Formula & Case & Method & Remark & Result \\
\hline
SiH3CH3* → SiH2CH3* + H* on Ni/Si-terminated NiSi(111) with 5.2 preadsorbed CH3 per nm² & lateral cell area: 1.16 nm² & harmonic transition-state theory on RPBE//rev-vdW-DF2 & DFT didn't follow the whole path; the reactant is unbound in this method, so this means little & log10 of the forward rate constant in s⁻¹ at 200 °C -1.3; log10 of the forward rate constant in s⁻¹ at 300 °C 0.7; log10 of the forward rate constant in s⁻¹ at 400 °C 2.1 \\
surface reaction CoH(PF3)_ads → CoH_ads + PF3_ads at the Co/Si-terminated (110) surface of CoSi2 & - & harmonic transition-state theory on r2SCAN+rVV10//rev-vdW-DF2 & the same calculation in rev-vdW-DF2 missed its lab check on barriers & log10 of the forward rate constant in s⁻¹ at 200 °C 8.1; log10 of the forward rate constant in s⁻¹ at 300 °C 8.9; log10 of the forward rate constant in s⁻¹ at 400 °C 9.5; log10(k_rev/s⁻¹) at 300 °C, per site at unit coverages 2.7 \\
the reaction Ir(CH2CHCHCH2)(Cp)* → Ir(cyclo[CCHCHCHCH])(CH2CHCHCH2)* + H* on Ir(211) & - & harmonic transition-state theory on RPBE//rev-vdW-DF2 & - & log10 of the forward rate constant in s⁻¹ at 200 °C 10.7; log10 of the forward rate constant in s⁻¹ at 300 °C 11.1; log10 of the forward rate constant in s⁻¹ at 400 °C 11.5 \\
surface reaction C6H6(ads) + O(ads) → cyclo[CCHCHCHCHCH](ads) + OH(ads) on Rh(100) & - & harmonic transition-state theory on rev-vdW-DF2 & this method missed its lab check on barriers & log10 of the forward rate constant in site⁻¹ s⁻¹ at 200 °C and unit coverages -0.5; log10 of the forward rate constant in site⁻¹ s⁻¹ at 300 °C and unit coverages 1.7; log10 of the forward rate constant in site⁻¹ s⁻¹ at 400 °C and unit coverages 3.2; log10(k_rev/s⁻¹) at 300 °C, per site at unit coverages 9.6 \\
elementary step Al(CH3)3* → Al(CH3)2* + CH3* on Al3Sc(111) (Al/Sc termination) precovered with 2.5 acetylacetonate per nm² & 2.03 nm² cell, acac: acetylacetonate & harmonic transition-state theory on optB88-vdW//rev-vdW-DF2 & the same calculation in rev-vdW-DF2 missed its lab check on clean surfaces' barriers; the layer rearranges into a higher form than its reference, and a lower one may exist & log10 of the forward rate constant in s⁻¹ at 200 °C 6.4; log10 of the forward rate constant in s⁻¹ at 300 °C 7.5; log10 of the forward rate constant in s⁻¹ at 400 °C 8.2; log10(k_rev/s⁻¹) at 300 °C, per site at unit coverages 2.8; log10 of the reactive sticking coefficient at 300 °C, neglecting site blocking by the layer -3.0 \\
the reaction MoCp(CO)2(NO)* → MoCp(CO)2* + NO* on Mo(321) precovered with 10.8 NH per nm² & 1.67 nm² cell & harmonic transition-state theory on r2SCAN+rVV10//rev-vdW-DF2 & the same calculation in rev-vdW-DF2 missed its lab check on clean surfaces' barriers; the surface itself rearranges; an adsorbed state may be short-lived; it may split as it lands; the barrier may be far too high, as the path may not begin at the reactant's lowest pose; only an estimate, as no saddle converged; may be too fast, as any rise to the separated fragments isn't counted & log10 of the forward rate constant in s⁻¹ at 200 °C 5.7; log10 of the forward rate constant in s⁻¹ at 300 °C 6.4; log10 of the forward rate constant in s⁻¹ at 400 °C 6.9 \\
the reaction Ru(EtCp)(dmpd)* → Ru(EtCp)* + dmpd* on Ru(10-15) precovered with 1.2 (EtCp) per nm² & 1.69 nm² cell, dmpd: 2,4-dimethylpentadienyl & harmonic transition-state theory on RPBE//rev-vdW-DF2 & may be too fast, as any rise to the separated fragments isn't counted & log10 of the forward rate constant in s⁻¹ at 200 °C 11.4; log10 of the forward rate constant in s⁻¹ at 300 °C 11.6; log10 of the forward rate constant in s⁻¹ at 400 °C 11.8; log10 of the reactive sticking coefficient at 300 °C, neglecting site blocking by the layer -0.3 \\
SiH3N(CH3)2* → N(CH3)2* + SiH3* on F-precovered, Si-terminated TaSi2(10-12) (15.7 F/nm²) & lateral cell area: 1.53 nm² & harmonic transition-state theory on rev-vdW-DF2 & this method missed its lab check on clean surfaces' barriers; the surface itself rearranges; the layer rearranges into a lower form than its reference; it may split as it lands; the layer has a lower arrangement that the search missed; the barrier may be too high, as the path starts above the reactants' lowest state; counts from the reactant's rearranged layer; the top may be too high, as its layer is in a higher form than the reactant's; the search may have missed a lower arrangement of the layer; may include a further rebuilding of the surface; only an estimate, as no saddle converged; may be too fast, as any rise to the separated fragments isn't counted & log10 of the forward rate constant in s⁻¹ at 200 °C -10.1; log10 of the forward rate constant in s⁻¹ at 300 °C -6.4; log10 of the forward rate constant in s⁻¹ at 400 °C -3.7 \\
SiH3CH3* → SiH2CH3* + H* on I-precovered, Si-terminated NbSi2(10-12) (5.2 I/nm²) & lateral cell area: 1.53 nm² & harmonic transition-state theory on RPBE//rev-vdW-DF2 & the surface itself rearranges; an adsorbed state may be short-lived; the layer rearranges into a higher form than its reference, and a lower one may exist; the reactant is unbound in this method, so this means little & log10 of the forward rate constant in s⁻¹ at 200 °C 8.9; log10 of the forward rate constant in s⁻¹ at 300 °C 9.3; log10 of the forward rate constant in s⁻¹ at 400 °C 9.5 \\
reaction AlH2(dmap)* → AlH2* + dmap* on Al/Cu-terminated θ-CuAl2(101) & dmap: 1-dimethylamino-2-propoxide & harmonic transition-state theory on optB88-vdW//rev-vdW-DF2 & the same calculation in rev-vdW-DF2 missed its lab check on barriers; a bond is so stretched that an adsorbate may be little more than its pieces; the barrier may be far too high, as the path may not begin at the reactant's lowest pose; DFT didn't follow the whole path & log10 of the forward rate constant in s⁻¹ at 200 °C 3.4; log10 of the forward rate constant in s⁻¹ at 300 °C 5.1; log10 of the forward rate constant in s⁻¹ at 400 °C 6.3 \\
surface reaction Al(CH3)2Cl2(ads) + NiCl(ads) → Al(CH3)Cl2(ads) + Ni(CH3)Cl(ads) on Al-terminated NiAl(100) & - & harmonic transition-state theory on optB88-vdW//rev-vdW-DF2 & the same calculation in rev-vdW-DF2 missed its lab check on barriers; the saddle is only one stage's, and another may be higher; DFT didn't follow the whole path & log10 of the forward rate constant in site⁻¹ s⁻¹ at 200 °C and unit coverages 8.1; log10 of the forward rate constant in site⁻¹ s⁻¹ at 300 °C and unit coverages 8.8; log10 of the forward rate constant in site⁻¹ s⁻¹ at 400 °C and unit coverages 9.3; log10(k_rev/s⁻¹) at 300 °C, per site at unit coverages 3.0 \\
surface reaction Ru(C2H4)Cl(CO)3_ads → RuCl(CO)3_ads + C2H4_ads at the Al/Ru-terminated (110) surface of RuAl & - & harmonic transition-state theory on optB88-vdW//rev-vdW-DF2 & the same calculation in rev-vdW-DF2 missed its lab check on barriers; a ligand is bound by another atom than usual; no saddle was found on the path & log10 of the forward rate constant in s⁻¹ at 200 °C 5.6; log10 of the forward rate constant in s⁻¹ at 300 °C 7.7; log10 of the forward rate constant in s⁻¹ at 400 °C 9.1 \\
dissociation of Al(acac)I2* into Al(acac)I* and I* on Al/Ir-terminated IrAl(110) & acac: acetylacetonate & harmonic transition-state theory on r2SCAN+rVV10//rev-vdW-DF2 & the same calculation in rev-vdW-DF2 missed its lab check on barriers & log10 of the forward rate constant in s⁻¹ at 200 °C 11.8; log10 of the forward rate constant in s⁻¹ at 300 °C 12.0; log10 of the forward rate constant in s⁻¹ at 400 °C 12.0; log10(k_rev/s⁻¹) at 300 °C, per site at unit coverages 5.4; base-10 logarithm of the reactive sticking coefficient at 300 °C 0.0 \\
reaction ZrCp2* → Zr(cyclo[CCHCHCHCH])(Cp)* + H* on Al-terminated D023-ZrAl3(110) & - & harmonic transition-state theory on rev-vdW-DF2 & this method missed its lab check on barriers & log10 of the forward rate constant in s⁻¹ at 200 °C 4.1; log10 of the forward rate constant in s⁻¹ at 300 °C 5.6; log10 of the forward rate constant in s⁻¹ at 400 °C 6.6 \\
the reaction Al(CH3)(Cp)* → Al(Cp)* + CH3* on Al/Co-terminated CoAl(110) & - & harmonic transition-state theory on r2SCAN+rVV10//rev-vdW-DF2 & the same calculation in rev-vdW-DF2 missed its lab check on barriers; an adsorbate's ring lies on the surface, and has nearly left its metal; the slab's lower magnetic state isn't used & log10 of the forward rate constant in s⁻¹ at 200 °C 0.5; log10 of the forward rate constant in s⁻¹ at 300 °C 2.5; log10 of the forward rate constant in s⁻¹ at 400 °C 3.8 \\
reaction Hf(N(CH3)2)2Cp(NH)* → Hf(N(CH3)2)Cp(NH)* + N(CH3)2* on Hf/N-terminated HfN(100) & - & harmonic transition-state theory on r2SCAN+rVV10//rev-vdW-DF2 & the same calculation in rev-vdW-DF2 missed its lab check on barriers & log10 of the forward rate constant in s⁻¹ at 200 °C 8.2; log10 of the forward rate constant in s⁻¹ at 300 °C 9.1; log10 of the forward rate constant in s⁻¹ at 400 °C 9.8; log10(k_rev/s⁻¹) at 300 °C, per site at unit coverages 5.0 \\
formation of surface-bound C6H6 and O from adsorbed cyclo[CH(O)CHCHCHCHCH] on W(110) & - & harmonic transition-state theory on r2SCAN+rVV10//rev-vdW-DF2 & the same calculation in rev-vdW-DF2 missed its lab check on barriers & log10 of the forward rate constant in s⁻¹ at 200 °C 10.9; log10 of the forward rate constant in s⁻¹ at 300 °C 11.3; log10 of the forward rate constant in s⁻¹ at 400 °C 11.6; log10(k_rev/s⁻¹) at 300 °C, per site at unit coverages -7.1 \\
the reaction PH* → H* + P* on Al-terminated Ni2Al3(10-11) & - & harmonic transition-state theory on optB88-vdW//rev-vdW-DF2 & the same calculation in rev-vdW-DF2 missed its lab check on barriers & log10 of the forward rate constant in s⁻¹ at 200 °C 10.4; log10 of the forward rate constant in s⁻¹ at 300 °C 10.8; log10 of the forward rate constant in s⁻¹ at 400 °C 11.1; log10(k_rev/s⁻¹) at 300 °C, per site at unit coverages 0.9 \\
the reaction HfCp2Cl2* → HfCp2Cl* + Cl* on Si-terminated HfSi(210) (axes b < c < a) & - & harmonic transition-state theory on r2SCAN+rVV10//rev-vdW-DF2 & the same calculation in rev-vdW-DF2 missed its lab check on barriers & log10 of the forward rate constant in s⁻¹ at 200 °C 11.3; log10 of the forward rate constant in s⁻¹ at 300 °C 11.5; log10 of the forward rate constant in s⁻¹ at 400 °C 11.6; log10(k_rev/s⁻¹) at 300 °C, per site at unit coverages 11.6; base-10 logarithm of the reactive sticking coefficient at 300 °C 0.0 \\
the reaction Ti(CH3CH(CH3)O)4* → Ti(CH3CH(CH3)O)3(CH3C(CH3)O)* + H* on Si/Ti-terminated C54-TiSi2(131) (axes a < b < c) & - & harmonic transition-state theory on RPBE//rev-vdW-DF2 & - & log10 of the forward rate constant in s⁻¹ at 200 °C -2.1; log10 of the forward rate constant in s⁻¹ at 300 °C 0.5; log10 of the forward rate constant in s⁻¹ at 400 °C 2.4; log10(k_rev/s⁻¹) at 300 °C, per site at unit coverages 8.4; base-10 logarithm of the reactive sticking coefficient at 300 °C -12.3 \\
reaction Mo((CH3)3CN)2(N(CH3)2)2* → Mo((CH3)3CN)2(N(CH3)2)* + N(CH3)2* on Si-terminated Mo5Si3(110) & - & harmonic transition-state theory on rev-vdW-DF2 & this method missed its lab check on barriers; the barrier may be far too high, as the top wasn't joined to the reactant; no saddle, as the path falls straight to the products & log10 of the forward rate constant in s⁻¹ at 200 °C 8.2; log10 of the forward rate constant in s⁻¹ at 300 °C 8.9; log10 of the forward rate constant in s⁻¹ at 400 °C 9.3; log10(k_rev/s⁻¹) at 300 °C, per site at unit coverages -2.6; base-10 logarithm of the reactive sticking coefficient at 300 °C 0.0 \\
elementary step CHCCHCH2CHC* + * → CCHCH2CHC* + CH* on Pt(111) & - & harmonic transition-state theory on rev-vdW-DF2 & this method missed its lab check on barriers; the saddle has no imaginary mode on a rigid slab & log10 of the forward rate constant in s⁻¹ at 200 °C 3.6; log10 of the forward rate constant in s⁻¹ at 300 °C 5.3; log10 of the forward rate constant in s⁻¹ at 400 °C 6.5; log10(k_rev/s⁻¹) at 300 °C, per site at unit coverages -2.0 \\
the reaction Rh(CH2CHCH2)(CO)2* → Rh(CH2CCH2)(CO)2* + H* on Si-terminated MnP-type RhSi(011) (axes b < a < c) precovered with 12.6 H per nm² & 1.58 nm² cell & harmonic transition-state theory on optB88-vdW//rev-vdW-DF2 & the same calculation in rev-vdW-DF2 missed its lab check on clean surfaces' barriers; the layer rearranges into a higher form than its reference, and a lower one may exist; the barrier may be too low, as DFT didn't follow the whole path; may be too fast, as any rise to the separated fragments isn't counted & log10 of the forward rate constant in s⁻¹ at 200 °C -5.9; log10 of the forward rate constant in s⁻¹ at 300 °C -2.4; log10 of the forward rate constant in s⁻¹ at 400 °C 0.0; log10 of the reactive sticking coefficient at 300 °C, neglecting site blocking by the layer -10.4 \\
reaction TaCpN* + H* → TaN* + CpH* on N-terminated ε-TaN(10-11) & - & harmonic transition-state theory on optB88-vdW//rev-vdW-DF2 & the same calculation in rev-vdW-DF2 missed its lab check on barriers; the saddle is only one stage's, and another may be higher; DFT didn't follow the whole path & log10 of the forward rate constant in site⁻¹ s⁻¹ at 200 °C and unit coverages -19.4; log10 of the forward rate constant in site⁻¹ s⁻¹ at 300 °C and unit coverages -13.8; log10 of the forward rate constant in site⁻¹ s⁻¹ at 400 °C and unit coverages -9.9; log10(k_rev/s⁻¹) at 300 °C, per site at unit coverages -0.7 \\
surface reaction Si3H8* + F* ⟶ SiH3SiH2SiH2* + HF* on the Si/Ti-terminated Ti5Si3(0001) slab & - & harmonic transition-state theory on rev-vdW-DF2 & this method missed its lab check on barriers; the program warned about an electronic state; a much lower path may exist; only an estimate, as no saddle converged & log10 of the forward rate constant in site⁻¹ s⁻¹ at 200 °C and unit coverages -11.1; log10 of the forward rate constant in site⁻¹ s⁻¹ at 300 °C and unit coverages -6.9; log10 of the forward rate constant in site⁻¹ s⁻¹ at 400 °C and unit coverages -3.9 \\
reaction AlH2(dmap)* → AlH(dmap)* + H* on Al/Cu-terminated η2-CuAl(001) (axes b < c < a) & dmap: 1-dimethylamino-2-propoxide & harmonic transition-state theory on r2SCAN+rVV10//rev-vdW-DF2 & the same calculation in rev-vdW-DF2 missed its lab check on barriers & log10 of the forward rate constant in s⁻¹ at 200 °C 4.5; log10 of the forward rate constant in s⁻¹ at 300 °C 6.1; log10 of the forward rate constant in s⁻¹ at 400 °C 7.2; log10(k_rev/s⁻¹) at 300 °C, per site at unit coverages 9.2; base-10 logarithm of the reactive sticking coefficient at 300 °C 0.0 \\
the reaction SiIOH* → OH* + SiI* on Mo/Si-terminated tetragonal MoSi2(110) & - & harmonic transition-state theory on RPBE//rev-vdW-DF2 & - & log10 of the forward rate constant in s⁻¹ at 200 °C -0.3; log10 of the forward rate constant in s⁻¹ at 300 °C 1.9; log10 of the forward rate constant in s⁻¹ at 400 °C 3.5; log10(k_rev/s⁻¹) at 300 °C, per site at unit coverages 5.9 \\